Computed values

Crystal, Symmetry, Theory, Result
BaTi₈O₁₆, I4̄, r2SCAN+U, avg. Bader vol. (Ba) 26.6 Å3; avg. Bader vol. (Ti) 7.1 Å3; avg. Bader vol. (O) 13.6 Å3
KAuI₆, P1̄, HSE06, calculated bandgap energy 1.4 eV